Calculated properties

Within r²SCAN, the (102) surface of Li23N8H [Pmn21] is found to have a surface energy γ of 0.77 J m⁻².
The (20-1) face of Zn2Sn2Sb3As [C2] was studied in r2SCAN+rVV10, where its surface energy γ equals 0.72 J m⁻².
The (100) surface of Be3Se2S [Imm2] was studied in r2SCAN+rVV10, where its surface energy γ equals 0.74 J m⁻².
Within r²SCAN, the (100) face of bct In is found to have a surface energy γ of 0.38 J m⁻². As measured, In (I4/mmm) has a mean surface energy of 0.674 J/m² (high temperature, near melting point).
Within r²SCAN, the (001) face of potassium tantalum nitride K2Ta5N8 [P2/m] is found to have a surface energy γ of 0.28 J m⁻².
Within r²SCAN, the (100) surface of LuHf2Pt3Sn2Bi [Cmc21] is found to have a surface energy γ of 1.34 J m⁻².
Within r2SCAN+U, the (001) face of Cr2GeSb4O13 [P-1] (alternate slab termination) is found to have a surface energy γ of 0.48 J m⁻².
The (105) face of lead yttrium oxide PbY2O2 [I4/mmm] was studied in r²SCAN, where its surface energy γ equals 1.00 J m⁻².
Within r²SCAN, the (0001) face of Li2AuSc2O4Cl [R-3m] (alternate slab termination) (remark: may be polar) is found to have a surface energy γ of 2.21 J m⁻².
Within r²SCAN, the (103) surface of SrCu2Al2 [I4/mmm] is found to have a surface energy γ of 1.02 J m⁻².
The (100) face of barium nickel phosphide BaNiP [Cmce] (NM calculation) was studied in r²SCAN, where its surface energy γ equals 0.57 J m⁻².
Within r²SCAN, the (110) surface of YCu7O12 [Im-3] (remark: may be polar) is found to have a surface energy γ of 1.22 J m⁻².
The (001) surface of Ba4MnCu4Ga [P2/m] was studied in r2SCAN+rVV10, where its surface energy γ equals 0.34 J m⁻².
The (105) face of Mn-Co-Al compound Mn3Co4Al [I4/mmm] was studied in r²SCAN, where its surface energy γ equals 2.53 J m⁻².
The (010) face of titanium sulfide TiS5 [Cmcm] was studied in r2SCAN+D4, where its surface energy γ equals 0.13 J m⁻².
The (001) face of Sc3AsS3 [P41] was studied in r²SCAN, where its surface energy γ equals 0.63 J m⁻².
Within r2SCAN+rVV10, the (0001) face of PtGe2Te2I2Cl2 [P-3m1] is found to have a surface energy γ of 0.11 J m⁻².
Within r²SCAN, the (10-11) face of Ta36InSi17C18 [P-6m2] is found to have a surface energy γ of 2.27 J m⁻².
Within r²SCAN, the (010) surface of Cd11Zn4AlPTe15 [Cm] is found to have a surface energy γ of 0.27 J m⁻².
The (221) face of Pd-Cu-Au-In compound Pd5CuAu3In [C2/m] was studied in r²SCAN, where its surface energy γ equals 1.20 J m⁻².
The (001) face of thorium nickel germanide Th4Ni3Ge [Pmm2] was studied in r²SCAN, where its surface energy γ equals 0.95 J m⁻².
Within r²SCAN, the (101) face of calcium lead copper oxide Ca7PbCu8O16 [P4/mmm] (remark: may be polar) is found to have a surface energy γ of 1.05 J m⁻².
Within r²SCAN, the (001) face of Tm-Pt compound Tm2Pt [Pnma] is found to have a surface energy γ of 1.13 J m⁻².
Within r²SCAN, the (012) face of titanium niobium rhenium boride TiNb3Re2B4 [Pmm2] is found to have a surface energy γ of 3.04 J m⁻².
Within r2SCAN+rVV10, the (0001) face of ordered BSe0.5S0.5 [R3m] is found to have a surface energy γ of 0.16 J m⁻².
The (110) face of Na2BaGeTe4 [I-42m] was studied in r2SCAN+rVV10, where its surface energy γ equals 0.35 J m⁻².
The (111) surface of Zn9In(CN2)10 [P1] was studied in r²SCAN, where its surface energy γ equals 0.37 J m⁻².
The (10-11) face of lanthanum copper antimonide La6Cu7Sb8 [R3] was studied in r²SCAN, where its surface energy γ equals 0.93 J m⁻².
Within r²SCAN, the (10-1) face of Sc6Se5S [C2/m] is found to have a surface energy γ of 0.60 J m⁻².
Within r²SCAN, the (201) face of calcium rhodium iridium boride Ca2Rh3Ir3B4 [P2/m] is found to have a surface energy γ of 2.30 J m⁻².
The (111) face of copper gallium aluminum telluride Cu4Ga3AlTe8 [C2] was studied in r2SCAN+rVV10, where its surface energy γ equals 0.56 J m⁻².
The (105) surface of Mg3In4 [I4/mmm] was studied in r2SCAN+rVV10 (remark: perhaps lowered by a distortion), where its surface energy γ equals 0.61 J m⁻².